Simulation summary

Formula & Symmetry & Functional & Result & experiment \\
\hline
La2Ge2Bi & Cmmm & r²SCAN+rVV10 & mean Bader effective charge Q$_B$ of La 1.39 e; mean Bader effective charge Q$_B$ of Ge -0.92 e; mean Bader effective charge Q$_B$ of Bi -0.94 e & - \\
HfTiO4 & I41md & r2SCAN meta-GGA & Ti quadrupolar coupling magnitude 20.5 MHz; highest pure quadrupole resonance frequency of titanium 4.17 MHz & - \\
silver chromium diselenide & R$\bar{3}$m, No. 166 & r2SCAN meta-GGA & enthalpy of formation -0.55 eV per atom & - \\
FeO & C2/m & r²SCAN+U & compression modulus 159 GPa & FeO (wustite, Fm-3m): bulk modulus = 153 GPa (isothermal) \\
rubidium plutonium fluoride (RbPuF$_6$) & R$\bar{3}$, No. 148 & r²SCAN shifted to the HSE06 gap & photon energy hν at the 1 per micron onset of direct absorption 3.86 eV; theoretical absorption onset energy minus bandgap 0.08 eV; photon energy hν at the 10 per micron onset of direct absorption 6.34 eV; direct absorption coefficient at 589 nm 0.00 per μm; maximum theoretical PV efficiency for a 0.5-micrometer-thick absorber (direct absorption only) 0.1 % & - \\
C$_{19}$H$_{11}$Cl$_2$F$_3$N$_4$O & Cc, No. 9 & r²SCAN+rVV10 & N 2p PDOS per atom integrated over occupied states 3.4; occupied N 2p band center relative to the valence band maximum -4.74 eV; Cl 3p PDOS per atom integrated over occupied states 5.0; occupied Cl 3p band center relative to the valence band maximum -3.14 eV; F 2p PDOS per atom integrated over occupied states 5.2; occupied F 2p band center relative to the valence band maximum -5.90 eV & - \\
W-Cr-Ir compound WCrIr$_6$ & P4/mmm, No. 123 & r2SCAN meta-GGA & reflectivity (450 nm) 64 %; reflectivity (550 nm) 63 %; reflectivity (633 nm) 61 %; reflectivity (650 nm) 61 % & - \\
silver scandium zirconium sulfide (AgScZrS$_4$) & Imma, No. 74 & r²SCAN shifted to the HSE06 gap & refractive index along the a axis at 589 nm 3.15; b-axis refractive index at 589 nm 3.09; RI at 589 nm (along c) 3.14 & - \\